CHCHCHCH adsorbed on Al-terminated Ni2Al3(10-11) | RPBE//rev-vdW-DF2 (remark: the same calculation in rev-vdW-DF2 missed its lab check) | formation energy (against CH4(g) and H2(g)) 4.93 eV
CN adsorbed on Ir(211) precovered with 3.7 CHC per nm², 1.09 nm² cell | rev-vdW-DF2 (remark: this method missed its lab check on clean surfaces; the search may have missed a lower arrangement of the layer) | formation energy (against CH4(g), NH3(g) and H2(g)) 2.07 eV | change in adsorption energy from the clean surface (positive if weaker) 0.50 eV
atomic Rh adsorbed on Rh(100) | RPBE//rev-vdW-DF2 (remark: the same calculation in rev-vdW-DF2 missed its lab check) | formation energy (against Rh(s)) 0.67 eV
H interstitial defect near the Al<sub>2</sub>SiO<sub>5</sub>–GaN(0001) interface, 0.3 Å into the GaN from interface 2, the N face, (000-1), of GaN against Al2SiO5, bonded to 1 N at charge +1, bonded to 1 Si at charge -1, Fermi level at the VBM of GaN, against H2 molecules | HISS (remark: one site in one model; the H stays a proton, with its electrons on the stack's own atoms; not checked against measurements) | formation energy (charge 0) 1.51 eV
SiI2CH3 adsorbed on Si-terminated HfSi(210) (axes b < c < a) | r²SCAN+rVV10//rev-vdW-DF2 (remark: the same calculation in rev-vdW-DF2 missed its lab check) | formation energy (against CH4(g), SiH4(g), HI(g) and H2(g)) -3.46 eV
adsorbed CH<sub>3</sub>CHI on Mo(110) with preadsorbed Cl at 8.9 atoms/nm², 1.12 nm² surface supercell | r²SCAN+rVV10//rev-vdW-DF2 (remark: the same calculation in rev-vdW-DF2 missed its lab check on clean surfaces; the layer rearranges into a higher form than its reference, and a lower one may exist) | formation energy (against CH4(g), HI(g) and H2(g)) 2.61 eV
Al(N(CH3)2)3I adsorbed on Al/Cu-terminated η2-CuAl(001) (axes b < c < a) | optB88-vdW//rev-vdW-DF2 (remark: the same calculation in rev-vdW-DF2 missed its lab check) | formation energy (against Al(s), CH4(g), NH3(g), HI(g) and H2(g)) -0.48 eV
Sn on Ga's site near the interface of amorphous Al2O3 on amorphous InGa3Zn2O8, 6.3 Å into the amorphous InGa3Zn2O8 from interface 1, at a site bonded to 4 O, Fermi level at the VBM of amorphous InGa3Zn2O8, against grey Sn and α-Ga | HSE06 (remark: one site in one model; a hybrid's energy for a metal is a doubtful reference; not checked against measurements) | formation energy (charge +1) -1.10 eV